First-principles data

formula	space group	case	functional	mean LTC at 300 K (phonon Boltzmann equation, machine-learned force field) [W m-1 K-1]	largest principal value of the lattice thermal conductivity tensor at 300 K (machine learning interatomic potential, phonon BTE) [W m-1 K-1]	MLIP-BTE phonon thermal conductivity at 300 K, minimised over all directions [W m-1 K-1]	ratio of κ_L along the most conductive direction to that along the least conductive at 300 K (Boltzmann transport, ML interatomic potential)	orientation-averaged phonon thermal conductivity at 300 K excluding phonon-isotope scattering (BTE with MLIP force constants) [W m-1 K-1]	mean ratio of phonon linewidth to phonon frequency at 300 K from the Boltzmann equation with MLIP force constants [%]
Mg3ZnO4	Pm-3m	temperature: 300	Boltzmann equation in PET-MAD, on a structure that the potential relaxed and DFT didn't	19.36	19.36	19.36	1.00	20.11	1.70
CaZnNI	Pbca	temperature: 300	Boltzmann equation in PET-MAD, on a structure that the potential relaxed and DFT didn't	0.87	1.31	0.56	2.36	0.89	4.79